Simulation summary

| crystal | symmetry | case | method | remark | result |
|---|---|---|---|---|---|
| TiMoS4 (titanium molybdenum sulfide) | Pm, No. 6 | - | LDA | doubtful: it includes the strain energy of another functional's geometry | formation energy from the elements -1.2 eV/atom |
| α-titanium | - | [0001]–[1-100] shear strain: +3.6% | revPBE | doubtful: differences from other cells or methods may come from unequal k-meshes, smearings or other settings; without LO-TO splitting | ω_max(Γ) 180 1/cm |
| La2MoFeGe2 | P-4m2 | - | PBE | - | atomic volume 22 Å^3/atom |
| ordered In0.6Ga0.4P0.8As0.2 | R3m, No. 160 | -1.5% uniaxial deformation along [0001] | SevenNet-0 (machine-learned potential) | - | strain energy per atom 1.352 meV per atom; σ_uniaxial (tensile > 0) -1.159 GPa |